| formula | space group | theory | atomic volume [Å3/atom] |
|---|---|---|---|
| Ti5Ru | No. 123 | r²SCAN | 16 |